Calculated properties

amorphous InGaZnO4 (cooled at 270 K/ps), O atom (bonded to 1 In, 1 Ga and 1 Zn at 1.84 to 2.03 Å), defect-free, quenched sample 8 | HSE06 on r2SCAN geometries (remark: such values missed their lab check; a learned potential made the glass) | ¹⁷O C_Q: 5.05 MHz
a-InGaZnO (In:Ga:Zn = 1:3:2), O atom (bonded to 2 In, 1 Ga and 1 Zn; to 2 In and 1 Ga without the defect; 3.23 Å from the defect) at interstitial H (charge -1; as a hydroxyl; nearest metals Zn at 2.4 Å, In at 2.7 Å, Ga at 2.7 Å, Zn at 2.7 Å and In at 2.8 Å) | HSE06 on r2SCAN geometries (remark: such values missed their lab check; a learned potential made the glass; metals trap two of the electrons, and in HSE06 such forms are almost never as stable as charge +1; includes a lasting rearrangement of the glass) | ¹⁷O C_Q: 3.71 MHz